{"compound": "(100)-oriented PtTa5 surface", "space_group": "C2/m, No. 12", "system": "9.6-Å-thick slab", "method": "SG4", "remark": "doubtful: the cells may differ in a second way, such as a distortion that only some of them made, so their differences needn't come from the stated change", "E_vac − E_F [eV]": 4.02}
{"compound": "Cu2PdSi", "space_group": "Fmmm, No. 69", "method": "SOGGA", "density of electronic states g(E) within roughly 0.4 eV on either side of the Fermi level [states/eV per atom]": 0.315}
{"compound": "(100)-oriented Al2Y8Zn surface", "space_group": "C2/m, No. 12", "system": "8.8-Å-thick slab", "method": "HISS", "density of electronic states g(E) within roughly 0.2 eV on either side of the Fermi level [states/eV per atom]": 0.506}
{"compound": "Hf3PtAl3Ge2", "space_group": "P-62m", "system": "(10-10) surface, 17.6 Å film", "method": "HSE12s", "computed bandgap energy [eV]": 0.00}
{"compound": "Ge7Rh5", "space_group": "I4mm, No. 107", "system": "silicon dopant on a germanium site (Si_Ge) (site 1 of 3), 1 out of 21", "method": "r2SCAN", "energy of substitution [eV]": -0.22}
{"compound": "cubic O3SrTi", "space_group": "Pm-3m, No. 221", "system": "erbium dopant on a strontium site (Er_Sr), 1 out of 8", "method": "TM", "remark": "doubtful", "M_tot per cell [Bohr magnetons]": 2.644, "maximum spin magnetic moment on a single atom [Bohr magnetons]": 2.607}
{"compound": "(100)-oriented wurtzite-derived Mg2N3Sb surface", "system": "10.3-Å-thick slab", "method": "PBEsol", "computed direct gap E_g,dir [eV]": 1.509}
{"compound": "(11-20)-oriented C3Ca3Se surface", "space_group": "P-6m2, No. 187", "system": "6.1-Å-thick slab", "method": "MACE-MPA-0 (machine-learned potential)", "γ_surf [J m-2]": 0.82}